Simulation summary

Q: What does LAK on r2SCAN geometries give for the 24 Ga atoms in amorphous InGaZnO4 (cooled at 270 K/ps) (defect-free, quenched sample 3) (remark: such values missed their lab check; a learned potential made the glass)?
A: The mean absolute ⁷¹Ga quadrupolar coupling constant C_Q over all sites is 16.4 MHz, the mean abs(C_Q) of ⁷¹Ga (18 sites, Ga–O CN = 4) is 16.5 MHz and the mean abs(C_Q) of ⁷¹Ga (6 sites, Ga–O CN = 5) is 16.3 MHz.

Q: What does r2SCAN with semicore states give for the 28 Ga atoms in amorphous indium gallium zinc oxide with an atomic ratio of In:Ga:Zn = 2:2:1 (defect-free, quenched sample 6) (remark: such values missed their lab check; a learned potential made the glass)?
A: The mean absolute ⁷¹Ga quadrupolar coupling constant C_Q over all sites is 17.6 MHz, the mean abs(C_Q) of ⁷¹Ga (19 sites, Ga–O CN = 4) is 17.9 MHz and the mean abs(C_Q) of ⁷¹Ga (9 sites, Ga–O CN = 5) is 17.0 MHz.